Simulation summary

r²SCAN predicts that Ba5CuC2O2 in #63 has a mass density of 4.38 g/cm³, an energy relative to competing phases of 131 meV atom⁻¹, a cohesive energy Ec of 4.53 eV per atom and an electronic DOS g(EF) of 0.09 per eV per atom. r2SCAN+rVV10 predicts that B14Se5 in #63 has a mass density of 3.71 g/cm³, an energy relative to competing phases of 3 meV atom⁻¹ and a cohesive energy Ec of 5.53 eV per atom.